Simulation summary

| compound | symmetry | method | band gap by PBE0 [eV] |
|---|---|---|---|
| triclinic KLiS₂O₇ | No. 1 | PBE0 | 8.30 |
| monoclinic ordered K₀.₄Na₁.₆O | No. 12 | PBE0 | 3.72 |